Pb3Y5 in #193 by r2SCAN => elongation of the Wulff shape 1, flatness of the equilibrium crystal habit 1.19, dominant facet family's share of the equilibrium crystal shape (ECS) area 37 %, weighted surface energy of the Wulff shape 1.05 J/m^2, E_f of a 5 nm nanoparticle -0.504 eV/atom, equilibrium morphology sphericity 0.96
Ti2CdO5 in #63 by HSE06 => Nv*K* (electrons, HSE06) 1.4, effective mass m* of electrons along the axis of smallest mass from the HSE06 hybrid functional 1.17 m_0, largest principal electron effective mass (HSE06) 9.91 m_0, smallest HSE06-calculated vertical energy difference between the electron band and the next band near the CB edge 0.12 eV, assured Fermi surface complexity factor for electrons from HSE06 1.4, assured DOS mass md* for electrons from HSE06 2.44 m_0
Mg2MnP2O8 in #14 by r2SCAN+U => density ρ 2.96 g cm⁻³, formation energy with respect to competing phases 4 meV/atom
Hf10Ga3Sb3 in Fmm2 by r2SCAN => magnetic moment 0.0 μB per atom
Ta63TiN64 in #225 by r2SCAN => enthalpy of formation -1.0 eV/atom
NbP2 in C2/m by r2SCAN => enthalpy of formation -0.8 eV/atom
ordered Ba0.875Ca0.125WO4 in #82 by B3LYP => enthalpy of formation -2.9 eV/atom
SnHg8Mg7Si16As32 in #82 by r2SCANh => enthalpy of formation -0.2 eV/atom
ordered Hf0.5Zr0.5O2 in #4 by r2SCAN => incompressibility 214 GPa
Cu2NiO4 in C2/c, (010) surface by r2SCAN (remark: may be polar) => E_surf 0.9 J/m^2
(112)-oriented Pd2Ti surface in #139 by PBEsol => E_surf 1.9 J/m^2
CoCs2SiO4 in #82 by r2SCAN+U => density ρ 5.02 g cm⁻³, formation energy with respect to competing phases 21 meV/atom